Calculated properties

Calculations on an unsupported w-ZnO(0001) film (P6_3mc, 7 cation layers) (2×2 cell, with 2 × (OH⁻ added on the positive face and H⁺ added on the negative face), doped with 1 Ga for Zn and 1 N for O per 36 Å² cell, dopants in the outermost cation layer at the polarization's positive face) with r²SCAN+rVV10 (remark: not checked against measurements) yield a mean change on doping in the bond vectors of cation layer 7, counted from the polarization's positive face of 0.00 Å.
Calculations on an In atom (bonded to 5 O; 3.24 Å from the defect) at an O vacancy (charge +2; the missing O was bonded to 1 In, 1 Ga and 1 Zn; nearest metals In at 2.1 Å, Ga at 2.1 Å, Zn at 2.4 Å, In at 3.2 Å and Ga at 3.3 Å) in amorphous InGaZnO_x (In/Ga/Zn molar ratio 3/1/1) with DFT-r2SCAN (remark: not checked against measurements; a learned potential made the glass; without the cell's charged background, about 0.2 eV higher per unit of positive charge; with the core hole its sign may differ) yield an initial-state contribution to the In 1s binding energy shift from the average over In atoms in the defect-free film of 0.34 eV and a ΔEB(In 1s, initial state) with respect to the same site in the defect-free cell of -0.15 eV.
Calculations on the first transition state in the aqueous cleavage of the Si-O bond of Si(OH)3-OC(O)CH3 (a cluster model of deposited SiO2) by HF2⁻ (3 further explicit waters, etchant at 1 mol/L, associative path; at this point: Si-F forms and H transfer) with ωB97M-V/SMD//B3LYP-D4 yield a Wiberg bond index of the Si–O bond to the leaving group of 0.52, a net atomic charge of the silicon centre from intrinsic atomic orbitals of 1.89 e, a leaving O atom charge (IAO) of -0.68 e and a Wiberg bond index (WBI) for the incipient Si–F bond of 0.24.
Calculations on the reaction Si-O + H2 → Si-H + H-O of one molecule with one Si-O bond in SiO2 glass of ordinary density modelled by the bond-switching method (single typical site: bond length 1.61 Å, Si under attack with 4 O neighbors, departing O with 2 Si neighbors and a bond angle of 146°) with r²SCAN+rVV10 (remark: this method missed its lab check on reaction energies; the glass is a bond-switching model) yield an energy of the product minus that of the free molecule plus the empty glass of 1.57 eV.
With DFT-r2SCAN, we obtain for the C–vacancy complex (C_N–Vac_N) in beta-N4Si3 in P63/m (N sites: CN = 3 to Si, d_avg = 1.73 Å, and CN = 3 to Si, d_avg = 1.74 Å, M = 1 μB (q = +1), 0 μB (q = 0), metastable at q = +1) (remark: one charge is never the lowest (negative U); such values missed their lab check) an effective phonon frequency ħΩ for charge state +1 in the +1/0 configuration coordinate diagram of 27 meV, a lattice relaxation energy in charge state 0, starting from the relaxed structure of charge state +1 of 0.90 eV, a Huang-Rhys parameter for charge state 0, from the relaxed geometry of charge state +1 of 30, an effective phonon frequency ħΩ for charge state 0 in the +1/0 configuration coordinate diagram of 24 meV and a luminescence band width at 0 K for capture of an electron by the defect with charge +1 of 0.46 eV.
Calculations on an O atom (bonded to 2 In and 2 Zn at 1.93 to 2.25 Å) in amorphous indium zinc oxide with an atomic In:Zn ratio of 1:2 (defect-free, melt-quenched sample 3) with r²SCAN with semicore states (remark: such values missed their lab check; a learned potential made the glass) yield a ¹⁷O quadrupolar coupling constant C_Q of -1.52 MHz.
With G₀W₀@r²SCAN + r²SCAN relaxation energies, we obtain for Cd on the Y site in trigonal FOY (remark: the carriers may be the host's own; a charge may not be stable; the host's gap may be too narrow; not converged with the cell's size; not checked against measurements) a transition level (-1/-3) above Ev of 6.73 eV.
Calculations on the Sc–vacancy complex (Sc_Al–Vac_Al) in wurtzite AlN (net spin moment: 3 μB for charge 0, 2 μB for charge -1) with HISS (remark: the spin is unsure; the carrier changes its orbital on the way; from an extrapolated curve; such barriers missed their lab check, and real ones can be far lower) yield a classical hole capture barrier at charge -1 from the configuration coordinate diagram of 0.63 eV.
With r²SCAN with semicore states, we obtain for an O atom (bonded to 3 Ga at 1.84 to 1.92 Å) in amorphous In-Ga oxide (In:Ga = 1:5) (defect-free, quenched sample 6) (remark: such values missed their lab check; a learned potential made the glass) a ¹⁷O quadrupolar coupling constant C_Q of 6.36 MHz.
With DFT-HSE06, we obtain for Ge on Zr's site next to Mg on Zr's site in monoclinic ZrO2 in P21/c (charge -1, spin 1/2, about C1 symmetry, nucleus: Zr with 7 O at 2.05 to 2.31 Å, 3.64 Å from the atom with the most spin) (remark: this charge is never the stable one; the isotropic part is numerically unsure by about 3 MHz; the isotropic part lacks core polarization) a zirconium-91 principal hyperfine coupling (smallest in magnitude) of 0.49 MHz, a ⁹¹Zr principal hyperfine coupling constant of intermediate magnitude of 3.39 MHz and a zirconium-91 principal hyperfine coupling (largest in magnitude) of 3.78 MHz.
With r²SCAN ΔSCF on r²SCAN+rVV10 geometries, we obtain for a surface Y atom (bonded to 5 O and F, and to Cl of the adsorbate; 1.4 Å below the adsorbate-free surface's top heavy atom; one of 2 alike) beside reacted MoO2Cl2 (split into ClMoO2 (on O and Y) and Cl (on Y)) on fluorinated bixbyite Y2O3(111) at a bridging F coverage of 3.1 nm⁻² (surface coverage 0.52 nm⁻²) (remark: its lab check passed, but had no case like this; other products may be lower; less sure for a transition metal in a compound) an Y 3d5/2 binding energy shift relative to the substrate peak of 0.67 eV, an initial-state Y 3d5/2 chemical shift referenced to the substrate signal of 0.68 eV and a final-state contribution to the Y 3d5/2 core-level shift relative to the substrate peak of -0.01 eV.
With DFT-PBEsol, we obtain for rock salt Al0.75Sc0.25N with As on 4.17% of the anion sites (relaxed lattice parameters and positions (zero stress), one Al36Sc12N46As2 SQS, no configurational averaging) (remark: not checked against measurements) a lattice constant a of 4.234 Å.